First-principles data

formula  space group  theory  elastic constant (C11) [GPa]  elastic constant (C12) [GPa]  elastic constant (C13) [GPa]  elastic constant (C22) [GPa]  elastic constant (C23) [GPa]  elastic constant (C33) [GPa]
monoclinic Cr2TiTe4  C2/m  r2SCAN+rVV10  95.0  31.8  32.1  108  41.9  114
orthorhombic La2Ni3Si  Fmmm  DFT (r2SCAN)  144  61.9  92.3  126  63.9  139
LaPd5Si2  Immm  DFT (r2SCAN)  188  107  111  273  98.6  201
orthorhombic La3VO6  Cmc21  r2SCAN+U  186  71.3  88.2  182  86.1  234